DFT results

| formula | space group | theory | formation energy per atom [eV per atom] |
|---|---|---|---|
| NaIrP2O7 | P-31c | DFT (r2SCAN) | -1.94 |
| Ga4As3SCl | Pmn21 | vdW-DF3-opt2 | -0.53 |